{"compound": "monoclinic Y2BiSbTe6", "space_group": "Pm", "method": "DFT-r2SCAN", "remark": "doubtful", "static dielectric constant κ": 32.0}
{"compound": "rhombohedral Mo3PtSe8", "space_group": "R-3", "method": "WC", "mean density of states in a window of roughly ±0.4 eV centred on E_F [states/eV per atom]": 0.544, "spin polarization ratio near the Fermi energy [%]": -22.12, "maximum local spin moment [μB]": 1.042}